Calculated properties

According to PBEsol, Hg2CdTe3 (space group P3m1) (on the lattice of Hg2ZnTe3) (remark: doubtful: the k-mesh, or the interpolation on it, may be too coarse) has an elastic stiffness constant C44 of 9.32 GPa, a Hill-averaged Poisson ratio of 0.415, a longitudinal wave speed cL in a polycrystal of 3.038 km/s, a polycrystalline transverse sound velocity of 1.155 km/s and an elastic Debye temperature θD of 122.5 K.
According to rigid-ion Morse (force field), ScZnAlO4 (space group R3m) (-1.2% biaxial strain in the (0001) plane) has a volume of 10.5 Å^3/atom.
At the optB86b-vdW level, Pd2AuNiGe2 (space group P-6m2) (on the lattice of Pd2CoNiGe2) shows a density of states within about 0.2 eV of the Fermi energy of 0.403 states/eV per atom.
According to PBE+D3(BJ), AlB3As4 (space group Imm2) has a volume of 19.0 Å^3/atom.